CoCp(CO)2 adsorbed on hydroxylated wurtzite ZnO(10-10), with 3.0 terminal OH, 3.0 bridging OH and 3.0 H2O per nm², adsorbed as the whole molecule, 0.75 per square nanometre by r²SCAN+rVV10 → shortest nonbonded distance from adsorbate Co to surface H 2.39 Å, largest change in Co-C bond length on adsorption 0.036 Å, largest change in C-C bond length on adsorption -0.025 Å